Computed values

Formula & Symmetry & Functional & Calculated band-gap energy [eV] \\
\hline
HfSnS4 & #156 & GW (G0W0 from LDA) & 1.99 \\